DFT results

| crystal | symmetry | system | method | largest moment of an atom by PBEsol+U+V [μB] |
|---|---|---|---|---|
| FeMoO3 | C2/m, monoclinic | element: Mo | PBEsol+U+V (U and V by linear response) | 3.66 |
| V6(PO4)4(OH)3F | P1 | element: V | PBEsol+U+V (U and V by linear response) | 2.25 |
| LiBa4MnW2O12 | P3m1 | element: Mn | PBEsol+U+V (U and V by linear response) | 4.20 |
| K4Mg2TiIrO6F6 | I4/mmm, tetragonal | element: Ir | PBEsol+U+V (U and V by linear response) | 0.94 |
| tungsten dioxide | Pbcn, orthorhombic | element: W | PBEsol+U+V (U and V by linear response) | 0.86 |
| CoFeSc2GaO7 | P63mc, hexagonal | element: Fe | PBEsol+U+V (U and V by linear response) | 3.74 |
| Na2CuNiF6 | P21/c, monoclinic | element: Ni | PBEsol+U+V (U and V by linear response) | 1.72 |
| MnCrRuO6 | P42nm, tetragonal | element: Ru | PBEsol+U+V (U and V by linear response) | 2.74 |